At the r2SCAN on HSE06 geometries level, a defect pair of Y substituting for Al and Hf substituting for Al in wurtzite aluminum nitride [P63mc, No. 186] (charge 0, spin 1/2, about C1 symmetry, nucleus: Al with 4 N at 1.88 to 1.89 Å, 5.31 Å from the atom with the most spin) (remark: the isotropic part lacks core polarization) shows an isotropic hyperfine parameter a for ²⁷Al of 23.4 MHz and a b(²⁷Al) = (A∥ − A_iso)/2 of 1.05 MHz.
At the DFT (r2SCAN) level, a defect pair of Y substituting for Zr and C substituting for O in monoclinic zirconia [P21/c, No. 14] (in its lowest form at each charge) (remark: not checked against measurements) shows a trap level Et − Ev (2+/0) of 2.42 eV, a rate of change with pressure of ET − EV for the (+2/0) level of 24 meV/GPa and a pressure coefficient of EC − ε(+2/0) of -24 meV/GPa.
According to r2SCAN-D4/SMD//B3LYP-D4, acid hydrolysis of the Ge–O bond in GeF3-OSiH3 (a cluster model of SiGe oxide) with aqueous H3O⁺ (3 further explicit waters, etchant at 1 mol/L, associative path) (remark: this method missed its lab check) has a Gibbs free energy of the fifth transition state (Ge–O bond cleavage) relative to the separated reactants at 25 °C of 36.8 kJ/mol and a Gibbs free energy of the product complex relative to the separated reactants at 25 °C of -11.6 kJ/mol.
According to r2SCAN+rVV10, the etch step (*O)2SiF2 + Cl2(g) → (*O)SiClF2 + *OCl (Cl2 breaking the Si-O back bond; once the site has reacted with 1 HF) on a-SiO2 surface, F surface density 4.1 nm⁻² (at a site where one Si atom starts bonded to F at 1.56, F at 1.57, O at 1.60, O at 1.60 Å, 1.45 nm² cell) (remark: not checked against measurements; one patch of a glass that a learned potential made; one site of one small amorphous model; the surface is metastable, as it has a lower form) has an adsorption energy before reaction (negative if bound) of -0.32 eV, a reaction energy referenced to the separated reactants of 1.22 eV and a product energy relative to the isolated reactants, at the most favourable site found of 0.95 eV.
According to DD-r2SCAN, Be on Ga's site next to a vacancy of Ga in wurtzite GaN [P63mc] (net spin 1 μB at charge +1 and 0 μB at charge 0, in a metastable form at charge 0) (remark: the same atoms are lower as another defect; such values missed their lab check) has an Eem for electron capture at q = +1 (vertical, if radiative) of 0.96 eV, a vertical photoionization energy for electron emission from charge state 0 of 2.39 eV, a vertical emission energy for radiative capture of a hole by the defect in charge state 0 of 1.31 eV and a vertical photoionisation energy for hole release from charge state +1 of 2.73 eV.
According to PBEsol on HSE06 geometries, a Si vacancy (charge -1; spin moment 1 μB; 2.1 Å into the Si from the interface; nearest its centre are Si at 0.8 Å, Si at 2.1 Å and O at 2.2 Å) in a stack of SiO2 on Si(001) with in-plane εxx = εyy = +1.5% (tensile) (remark: atoms' shifts narrowly missed their lab check; one small model of the interface; atoms move off their sites) has an initial-state Si 2p binding energy shift due to the defect, for a single atom 4.0 Å from the defect centre of -0.46 eV, an initial-state Si 2p binding energy shift due to the defect, for a single atom 4.1 Å from the defect centre of -0.41 eV, an initial-state Si 2p core-electron binding energy shift (ΔCEBE) induced by the defect on one atom lying 4.2 Å from its centre, the lower in value of 2 classes at that radius of -0.41 eV and a defect-induced ΔEB(Si 2p) (initial state, one atom 4.2 Å from the defect center, higher of 2 distinct values there) of -0.26 eV.
According to DFT (PBEsol), the nonpolar orthorhombic Pbcn polymorph of Hf0.5Zr0.5O2 at an Sn cation fraction of 6.25% (clamped to the polar phase's (001) plane at -2% biaxial strain, in its own lowest orientation, one quasi-random Hf15Zr15Sn2O64 cell) (remark: not checked against measurements) has a shortest pseudocubic lattice parameter of 4.932 Å, an intermediate axis length of the pseudocubic unit cell of 5.143 Å and a longest pseudocubic axis of 5.716 Å.
According to DFT (r2SCAN), interstitial hydrogen in amorphous indium aluminum zinc oxide (In:Al:Zn = 3:1:2) (mean over O sites bonded to 2 In + 1 Al + 1 Zn) (remark: a learned potential made the glass; not checked against measurements) has a relative site energy versus the average O site (q = +1) of 0.26 eV.
According to ωB97X-D3(BJ), gaseous Nb(SiMe3)F4 (name: tetrafluoro(trimethylsilyl)niobium) has a Nb Hirshfeld charge of 0.91 e, a Hirshfeld charge on the SiMe3 ligand of 0.08 e, a lowest Hirshfeld (stockholder) charge at any one fluorine centre of -0.25 e and a highest q_Hirshfeld among the F atoms of -0.24 e.
At the r2SCAN+rVV10//rev-vdW-DF2 level, the reaction CH3CH2I* → CH2CH2I* + H* on Rh(111) precovered with 1.9 (MeCp) per nm² (1.57 nm² cell) (remark: the same calculation in rev-vdW-DF2 missed its lab check on clean surfaces' barriers; only an estimate, as no saddle converged; the slab's lower magnetic state isn't used; a reactant or product has no intact minimum; the clean surface's cell may differ in width; further bonds break past the saddle) shows a ΔEa,app (covered − clean), with gas-phase reference states of 0.90 eV.
According to r2SCAN-D4//ωB97X-D3(BJ), the gas-phase dissociation Cu(nacnac)(PF3) → Cu(nacnac) + PF3 (nacnac: N,N'-dimethyl-2,4-pentanediiminato) (remark: not checked against measurements) has a D_0 of 1.61 eV.
At the harmonic transition-state theory on r2SCAN+rVV10//rev-vdW-DF2 level, the reaction H2* → 2 H* on Al-terminated γ-TiAl(110) precovered with 13.9 N per nm² (1.37 nm² cell) (remark: the same calculation in rev-vdW-DF2 missed its lab check on clean surfaces' barriers; the layer has a lower arrangement that the search missed; the surface itself rearranges; counts from the reactant's rearranged layer; the top may be too high, as its layer is in a higher form than the reactant's; may include a further rebuilding of the surface; a lower path may have been missed; the slab's lower magnetic state isn't used) shows a decadic logarithm of the reactive sticking coefficient at 300 °C in the absence of blocking by the layer of -4.7.
According to HSE06 on r2SCAN+rVV10 geometries, Y in place of Hf paired with a vacancy of O at the 180° domain wall on (100) in polar orthorhombic (Pca21) HfO2 (with the tetragonal pattern reversed and the polar layers in register, charge +1, defect at (0, 0, 0) and (-0.25, -0.25, -0.25) of the non-polar parent's cell, 3-fold O site, one defect per 51 Å² of wall, wall moving with oxygen crossing the cation plane) (remark: not checked against measurements) has an energy barrier for moving the defect-free domain wall over the same wall area of 0.097 eV.
At the DFT (r2SCAN) level, interstitial H (charge -1) in a-GaZnO (Ga:Zn = 1:5) (remark: not checked against measurements; a learned potential made the glass; with the core hole its sign may differ; some sites include a lasting rearrangement of the glass; most sites probably have a lower form) shows an initial-state O 1s ΔBE scatter (1σ) among 27 sites, each averaged over O within 4 Å of the defect, relative to the same atoms without the defect of 0.09 eV.
According to PBE0-D3(BJ) on r2SCAN+rVV10 geometries, the reaction As-Se + NH3 → As-NH2 + H-Se of one molecule with one As-Se bond in amorphous As2Se3 (lowest found in a search over such bonds) (remark: the same calculation in r2SCAN+rVV10 missed its lab check on reaction energies; a learned potential made the glass) has an overall reaction energy from the free gas molecule and guest-free glass to the product (negative if downhill) of 0.29 eV.
At the PBEsol on HSE06 geometries level, Y substituting for Hf in ferroelectric orthorhombic hafnium oxide (charge +1, spin 1, about C1 symmetry, nucleus: Y with 7 O at 2.14 to 2.41 Å, part of the defect, 4.63 Å from the atom with the most spin) (remark: a lower, rearranged state exists; the defect's images may have set the spin's place; the electron may be partly the host's own; the isotropic part lacks core polarization) shows an isotropic HFCC of ⁸⁹Y of -0.40 MHz and an A_dip(⁸⁹Y) (A∥ = A_iso + 2A_dip) of -0.65 MHz.